Computed values

rhombohedral Cd3HgTe4 in R3m, at p = 2 GPa | PBEsol | computed band gap: 0.24 eV [measured: Cd0.75Hg0.25Te (alloy, F-43m): optical gap 1.03 eV (film, electrodeposited, annealed at 300 C, optical absorption)]
hexagonal TaNbVN3 in P-6 | r²SCAN | resistivity from phonons at 300 K (in the basal plane): 20.01 μΩ cm | resistivity from phonons at 300 K (along c): 27.88 μΩ cm | electron-phonon coupling constant λ: 0.170 | electrons' mean free path at 300 K: 15.68 nm
hexagonal vanadium diselenide (VSe2) in P6_3/mmc, cell parameters taken from VS2 | HSE06+D3(BJ) | density of states within about 0.2 eV of the Fermi level: 0.102 states/eV per atom | spin polarisation near the Fermi level: -16.61 % | largest spin moment on one atom: 1.000 μB
trigonal lanthanum sesquisulfide (La2S3) in P-3m1 | PBEsol | computed band gap: 2.11 eV [measured: La2S3 (phase not stated): band gap 2.91 eV]
orthorhombic Ga5AlN4Sb2 in Pmm2 | LDA | volume: 15.1 Å³ per atom
tetragonal LaAgMgGa4 in P4/mmm | HSE06 | lowest optical phonon at the zone centre (negative if imaginary): 52.09 cm⁻¹
rhombohedral Pd3HfSe5 in R3 | HSE06 | formation energy: -0.48 eV per atom
tetragonal HfTaW2Mo4 in P4/mmm | AM05 | volume: 16.0 Å³ per atom